DFT results

C7H10Se5 (P1) was studied in G0W0+BSE, where its lowest direct exciton binding energy equals 1.470 eV. Within PET-MAD-S 1.6+D3(BJ) (machine-learned potential), BaSrP₂F₁₀ (Imm2) (remark: without LO-TO splitting) is found to have a highest-frequency Γ mode without LO–TO splitting of 848 cm-1. Within SevenNet-l3i5 (machine-learned potential), sodium scandium sulfide (NaScS₂) (P6₃/mmc) is found to have a VRH shear modulus G of 26.01 GPa, a VRH-averaged elastic modulus E of 66.92 GPa, an elastic stiffness c11 of 106.4 GPa, an elastic stiffness c12 of 33.29 GPa, an elastic stiffness c13 of 25.48 GPa and an elastic stiffness c33 of 91.21 GPa. Within rev-vdW-DF2, SnZr₂Te₃Se₃ (P3m1) is found to have a crystallographic density Dx of 6.014 g/cm^3, a mean nearest-neighbour distance of 2.786 Å, a unit cell dimension a of 3.889 Å, a c lattice constant of 19.42 Å and an average of the 6 shortest interatomic distances from the Zr site of 2.810 Å. Within PBEsol+D3, HgIn2S4 (I-4) is found to have an enthalpy of formation of -0.64 eV atom⁻¹. cobalt chromium selenide (CoCr₂Se₄) (C2/m) (ε_biax = +3% in the (001) plane, all other strains zero) was studied in LDA, where its N(E) within ~0.2 eV of EF equals 0.653 states/eV per atom, its spin polarisation near the Fermi level equals 22.06 % and its largest atomic spin magnetic moment equals 2.868 Bohr magnetons. Within G0W0+BSE, 8H-SiC (P63mc) (+3.6% shear strain between [11-20] and [1-100]) is found to have a median energy of optical excitations of 7.421 eV. NiWO4 (P2/c) (+3% uniaxial strain along [010]) was studied in r2SCAN (remark: doubtful), where its harmonic average of the effective mass of holes over crystal directions equals 2.210 m_0. AsNO (I2₁2₁2₁) (at the lattice parameters of PNO) was studied in HSE06, where its average electron effective mass equals 0.41 m_0. rubidium yttrium thallium selenide (RbY₂TlSe₄) (P-6m2) was studied in LDA (remark: doubtful: it includes the strain energy of another functional's geometry), where its enthalpy of formation equals -1.56 eV atom⁻¹. Cd₃HgS₂Te₂ (R3m) was studied in r2SCAN+rVV10, where its enthalpy of formation equals -0.52 eV atom⁻¹. Within r2SCAN, infinite-layer CaCuO₂ is found to have an average volume per atom of 11.7 Å^3/atom.